First-principles data

A Zn atom (bonded to 4 O; 3.70 Å from the defect) at interstitial H (charge -1; as a hydroxyl; nearest metals Zn at 2.2 Å, Zn at 2.4 Å, In at 2.6 Å, In at 2.6 Å and In at 2.7 Å) in a-InZnO (In:Zn = 1:1) was studied in r²SCAN (remark: such values missed their lab check; a learned potential made the glass; metals trap two of the electrons, and in HSE06 such forms are almost never as stable as charge +1; includes a lasting rearrangement of the glass), where its quadrupole coupling C_Q of ⁶⁷Zn equals 11.7 MHz and its field-gradient asymmetry η equals 0.66.
An H atom (neighbours Zn at 1.76 Å (which has 3 O), Zn at 1.80 Å (4 O); nearest O at 2.22 and 2.30 Å) with the most spin in its sphere at interstitial H (charge 0; as H on metal; nearest metals Zn at 1.8 Å, Zn at 1.8 Å, Ga at 2.4 Å, Ga at 2.7 Å and Zn at 3.0 Å) in a-InGaZnO (In:Ga:Zn = 1:3:6) was studied in r²SCAN (remark: a learned potential made the glass; the structure isn't a minimum in HSE06; this form is never the stable one in HSE06), where its net s spin on the atom (in its PAW sphere) equals 0.214 electrons.
Within LAK ΔSCF on r²SCAN geometries, a metal with a share of the trapped electrons at interstitial H (charge -1; with two electrons trapped on metals) in a-InGaZnO (In:Ga:Zn = 2:1:2) (remark: not checked against measurements; a learned potential made the glass; most sites may ionize in a larger cell; some sites aren't minima in HSE06; most sites include a lasting rearrangement of the glass; most sites are probably less stable than at charge +1) is found to have a scatter (1σ) of the core-level In 3d binding-energy shift (over 19 sites where that is In) of 0.25 eV.
V_O near the a-HfO2/a-InGaZn4O7 interface (at a depth of 0.1 Å in amorphous InGaZn4O7 from interface 2, with 2 Hf and 1 Zn nearest neighbors) was studied in TASK (remark: one site in one model; shallow levels aren't counted; a lower structure may be missing), where its stable charge across the gap of amorphous InGaZn4O7 equals 2 e.
A Mo atom (bonded to 10 Mo at 2.57 to 3.19 Å and 1 Hf at 3.52 Å; in the electrode's outer plane) in a stack of monoclinic HfO2(010) between Mo(110) electrodes with 5.6 more O per nm² was studied in PBEsol ΔSCF on r²SCAN geometries (remark: atoms' shifts narrowly missed their lab check; one small model of the interface), where its core-level Mo 3d5/2 binding energy (from the Fermi level, calibrated to one measured line) equals 227.83 eV, its core-level Mo 3d binding-energy shift (relative to the mean line inside the electrode) equals -0.35 eV, its initial-state part of the Mo 3d shift (relative to the mean line inside the electrode) equals -0.24 eV and its final-state (screening) part of the Mo 3d shift (relative to the mean line inside the electrode) equals -0.11 eV.
CH2NH* → CH2* + NH* on hex. MoSi2(10-11) (Si-term.) was studied in harmonic transition-state theory on optB88-vdW//rev-vdW-DF2 (remark: the same calculation in rev-vdW-DF2 missed its lab check on barriers), where its log10 of the forward rate constant in s⁻¹ (200 °C) equals 0.4, its log10 of the forward rate constant in s⁻¹ (300 °C) equals 2.8, its log10 of the forward rate constant in s⁻¹ (400 °C) equals 4.4, its log10 of the backward rate constant in s⁻¹ (300 °C, per site at unit coverages) equals -3.2 and its log10 of the reaction probability per collision from the gas (300 °C) equals 0.0.
Oxygen on the phosphorus site (O_P) in GaP (overall spin moment 0 μB when the defect charge is +1, 1 μB when it is 0) was studied in r²SCAN (remark: this level is far from its measurements; this method missed its lab check), where its transition level above valence band (+1/0) equals 1.05 eV and its transition level below conduction band (+1/0) equals 0.80 eV. As measured, GaP (F-43m) has a defect level above the valence band of 1.452 eV (for O, deep donor, 0/+ transition, O on P site) and a defect level below the conduction band of 0.896 eV (for O, deep donor).
1T-PtTe2 (r2SCAN-relaxed structure) was studied in LAK + Boltzmann transport with a constant relaxation time (remark: the same calculation in r2SCAN missed its lab check on Hall coefficients for a constant mean free path; without dispersion, so weakly bound layers or chains may lie too far apart), where its ordinary weak-field Hall coefficient at 295 K (negative if electron-like) (field along a) equals -7.58 ×10⁻¹⁰ m³/C, its ordinary weak-field Hall coefficient at 295 K (negative if electron-like) (field along c) equals -7.36 ×10⁻¹⁰ m³/C and its ordinary weak-field Hall coefficient at 295 K (negative if electron-like) (averaged over directions) equals -7.51 ×10⁻¹⁰ m³/C.
Within RPBE//r²SCAN+rVV10, the reaction 1/2 H2(g) → H(surface) on rearranged form of bare C54-TiSi2(001), after adsorbing 3.8 H per nm² (lateral cell area of 1.57 nm²) (remark: not checked against measurements) is found to have a mean reaction energy (from zero up to this coverage) of -0.01 eV and a mean reaction energy (from 0.6 per nm² up to this coverage) of 0.02 eV.
the W monovacancy in 2% biaxially tensile-strained freestanding single-layer 2H-WSe2 was studied in HSE06 (remark: such values missed their lab check), where its transition level above valence band (0/-1) equals 1.06 eV, its transition level below conduction band (0/-1) equals 0.73 eV, its transition level relative to the vacuum level (0/-1) equals -4.50 eV, its transition level above valence band (-1/-2) equals 1.91 eV, its transition level below conduction band (-1/-2) equals -0.12 eV and its transition level relative to the vacuum level (-1/-2) equals -3.65 eV.
Within rev-vdW-DF2, the dissociation of Al(CH3CH(CH2)CH3)F* into AlF* and CH3CH(CH2)CH3* on Al-terminated γ-TiAl(110) is found to have a Al-C distance in the transition state (breaking bond) of 2.68 Å, a magnitude of the transition state's imaginary frequency (rigid slab) of 39 cm-1, a net Bader charge on the adsorbate in the transition state of -0.94 e and a zero-point correction to the forward barrier of -0.01 eV.
Within HSE06, interstitial gallium (Ga_i) diffusion in theta-Al2O3 (path: the lowest for long-range travel along one line, charge +1) (remark: a rival form or path lies close; not checked against measurements) is found to have a migration volume (positive if pressure raises the barrier) of -1.6 Å³, a slope of the migration barrier with tensile biaxial strain in the (001) plane of -59 meV/% and a slope of the migration barrier with tensile strain under uniaxial stress along [100] of 16 meV/%.